DFT results

Ge₃Si₂Sn (010) (Imm2, orthorhombic), 18.4 Å film, hydrogen-capped
functional: HSE06@PBE
ionization potential: 4.5 eV

AlGaN₂ (11-20) (P3m1, trigonal), 6.2 Å film
functional: LDA
ionization potential: 6.1 eV

BaMg₂P₂ (11-20) (P-3m1, trigonal), 8.8 Å film
functional: PBE+D4
ionization potential: 4.2 eV

TiSnS4, sheet
functional: GGA-PBE
ionization potential: 6.4 eV

STeZn₂ (11-20) (R3m, rhombohedral), 4.1 Å film
functional: PBE+D3
ionization potential: 5.7 eV

GaN, (10-10) surface slab, about 8 Å thick, with B for the outermost Ga
functional: PBE0@PBE
ionization potential: 7.1 eV

delafossite CuInO2 (R-3m), (11-20) surface, 8.4 Å film
functional: LDA+U
ionization potential: 5.2 eV

rock-salt PbS (001), 6.0 Å film
functional: GGA-PBE
ionization potential: 4.5 eV
experiment: PbS (Fm-3m): ionisation energy 5 eV (photoemission threshold)

S₃SeSn₂ (110) (Imm2, orthorhombic), 10.5 Å film
functional: PBE+D3(BJ)
ionization potential: 5.8 eV

α-quartz-type BeF₂ (0001), 7.0 Å film
functional: LDA
ionization potential: 9.2 eV

stishovite (SiO2) (P42/mnm), (100) surface, 6.3 Å film
functional: HSE06@PBE
ionization potential: 10.1 eV
experiment: SiO2 (amorphous): ionisation energy 9.4 eV

rutile-type O₂Zr (100), 12.3 Å film
functional: GGA-PBE
ionization potential: 7.5 eV